First-principles data

We ran PET-OMAD-S (machine-learned potential) on trigonal PdAuCuSn2 in P3m1, no. 156 and found that its GH is 18.16 GPa, its E_VRH is 51.48 GPa, its elastic stiffness coefficient c11 is 130.8 GPa, its elastic stiffness coefficient c12 is 103.7 GPa, its elastic stiffness coefficient c13 is 75.21 GPa and its elastic stiffness coefficient c33 is 169.0 GPa. We ran PET-MAD-S 1.6 (machine-learned potential) on monoclinic Al3GaAs2Sb2 in Pm, no. 6 and found that its bulk elastic modulus is 58 GPa.